formula	symmetry	method	result
Y4C2Se	R-3m, no. 166	r2SCAN+rVV10	ρλ along the worst axis 301 ×10⁻¹⁶ Ω m²
Fe2IrB	Cmcm	r2SCAN	ρλ along the worst axis 14.8 ×10⁻¹⁶ Ω m²; current spin polarisation P 58 %
ordered BaIn0.75Ga0.25	Pmm2, no. 25	r2SCAN	ρλ along the worst axis 212 ×10⁻¹⁶ Ω m²
La2Co2Ni	C2/m, no. 12	r2SCAN	ρλ along the worst axis 41.6 ×10⁻¹⁶ Ω m²
Ca3MgAu3	Cmcm	r2SCAN	ρλ along the worst axis 30.2 ×10⁻¹⁶ Ω m²
Rh3Sn	P6_3/mmc, no. 194	r2SCAN	ρλ along the worst axis 17.9 ×10⁻¹⁶ Ω m²
TmAgSn	P6_3mc, no. 186	r2SCAN	ρλ along the worst axis 125 ×10⁻¹⁶ Ω m²
Cu3Ag	P2_1/m, no. 11	r2SCAN	ρλ along the worst axis 8.35 ×10⁻¹⁶ Ω m²